First-principles data

Within LDA+U, HfV3O8 in C2/m is found to have a maximum local spin moment of 1.060 Bohr magnetons.